Computed values

We ran HSE06 at r²SCAN's lattice on Si on C's site next to vanadium (V, which isn't a vacancy) on Si's site in 4H-SiC (P63mc) (4H polytype, charge +3, Cs symmetry) and found that its d_min(Si–C) at the defect is 1.765 Å.
When a Si atom (in C3H9Si; bonded to 3 C, and to 2 Cu of the surface) of the adsorbed product of the step SiMe3(NMe2) → SiMe3* + NMe2* on clean (110) surface of copper (adsorbate coverage of 0.93 per nm²) is calculated with r²SCAN+rVV10 (remark: the product may have lower forms), the interatomic distance between bonded Si and C atoms is 1.89 Å, the closest Si–Cu contact distance to the surface is 2.37 Å, the d_max(Si–Cu_surf) is 2.51 Å and the height z (z = 0 at the top heavy atom of the adsorbate-free surface) is 2.1 Å.